Computed values

When Al2PSb (space group P3m1) (-1% uniaxial strain along [11-20]) is calculated with PBEsol (remark: doubtful: the gap is so narrow that the bands may be inverted), the conduction-band effective mass is 0.16 m₀. We ran PBEsol on trigonal As<sub>5</sub>K<sub>3</sub>O<sub>9</sub> (space group #157) and found that its conduction-band effective mass is 0.66 m₀. We ran PBEsol on tetragonal cesium lead iodide (space group #140) and found that its conduction-band effective mass is 0.17 m₀. When orthorhombic O<sub>6</sub>PbSrZr<sub>2</sub> (space group #25) is calculated with PBE (remark: doubtful), the conduction-band effective mass is 1.26 m₀. When an isolated sheet of copper(I) bromide is calculated with PBEsol, the conduction-band effective mass is 0.41 m₀. We ran optB88-vdW on trigonal Ge<sub>2</sub>Sc<sub>2</sub>Te<sub>5</sub> (space group #164) and found that its conduction-band effective mass is 0.53 m₀. We ran r2SCAN+rVV10 on orthorhombic ClIIn<sub>2</sub> (space group #38) (uniaxially strained by +1.5% along [010]) (remark: doubtful: the result may have an error that comes from the set-up or the analysis) and found that its conduction-band effective mass is 0.27 m₀. We ran PBE on HfZrSe4 (space group P4/nbm) and found that its conduction-band effective mass is 0.56 m₀. We ran rev-vdW-DF2 on herzenbergite (tin monosulfide) (uniaxially strained by -0.5% along [001]) (remark: doubtful) and found that its conduction-band effective mass is 0.19 m₀. In the lab, unstrained SnS (orthorhombic, Pnma) shows an electron mass of 0.45 m_e (density-of-states). We ran PBEsol on CsAg3O2 (space group P-3m1) and found that its conduction-band effective mass is 1.33 m₀. When tetragonal AlBiLa<sub>2</sub>O<sub>6</sub> (space group #87) is calculated with BLYP, the conduction-band effective mass is 1.00 m₀. We ran PBEsol on beta-Hg<sub>3</sub>K<sub>2</sub>S<sub>8</sub>Sn<sub>2</sub> and found that its conduction-band effective mass is 0.37 m₀.